First-principles data

HSE06 on r2SCAN geometries predicts that Ag_i migration in Mo2C (Pbcn) (lattice constants a < c < b) (remark: not checked against measurements; a hybrid on so coarse a k-mesh is unreliable in a metal) has an Em along [001] of 0.73 eV.